* InHg2CuSe4 (I-4), biaxial ε_∥ = -0.5%, (001) plane: DFT (r2SCAN) perpendicular strain ε_⊥ along the (001) normal 0.704 %
* AlAgSe2 (P-4m2), biaxial ε_∥ = +1.2%, (001) plane: DFT (r2SCAN) perpendicular strain ε_⊥ along the (001) normal -1.444 %
* ZrNbGe2Sb2 (P4mm), -1% biaxial strain in the (001) plane: DFT (r2SCAN) perpendicular strain ε_⊥ along the (001) normal 0.543 %
* GaLiSeS (I212121), biaxial ε_∥ = +0.75%, (001) plane: DFT (r2SCAN) perpendicular strain ε_⊥ along the (001) normal -0.937 %
* Ag4Nb (I4/m), biaxial ε_∥ = -2%, (001) plane: DFT (r2SCAN) perpendicular strain ε_⊥ along the (001) normal 2.843 %
* AlB4N5 (I-4), biaxial ε_∥ = +1.5%, (001) plane: DFT (r2SCAN) perpendicular strain ε_⊥ along the (001) normal -0.930 %
* Mg3BN3 (P4/mmm), biaxial ε_∥ = -2%, (001) plane: DFT (r2SCAN) perpendicular strain ε_⊥ along the (001) normal 0.754 %
* PdNb2 (I4/mcm), biaxial ε_∥ = -1.6%, (001) plane: DFT (r2SCAN) perpendicular strain ε_⊥ along the (001) normal 1.221 %